Calculated properties

| Compound | Space group | Case | Functional | Remark | Result | lab value |
|---|---|---|---|---|---|---|
| NbV₅Sn₂ | P-4m2 | - | LDA | doubtful | density of states within about 0.4 eV of the Fermi energy 1.196 states/eV per atom | - |
| GePbCSn | P3m1 | (11-20) slab, 8.1 Å film | PBEsol | - | calculated direct band gap 0.476 eV | - |
| Co₂NiSi₆ | P-3m1 | - | r2SCAN | - | a-axis length 3.760 Å; cell parameter along the c axis 9.264 Å | - |
| Bi₂OS₂ | P4/nmm | isolated sheet, 1 layer | r2SCAN+D3(BJ) | - | ionization potential (IP) 5.09 eV | - |
| Hg5SSe4 | R3m | (11-20) surface, 4.3 Å film | PBEsol | - | ⟨d_NN⟩ 2.547 Å; film thickness (nucleus to nucleus) 2.663 Å; shortest interatomic contact 2.461 Å | - |
| PtSiSe₂TeS | Cm | isolated sheet, 2 layers | rev-vdW-DF2 | - | cleavage energy E_cl 0.41 J m-2 | - |
| Zn₂PI | R3m | isolated sheet, 1 layer | rev-vdW-DF2 | - | calculated E_g 1.15 eV | - |
| ZrO2 | Pca21 | (100) surface, 5.3 Å film | AM05 | - | electron affinity (EA) 3.30 eV | ZrO2 (phase not stated): electron affinity 2.5 eV |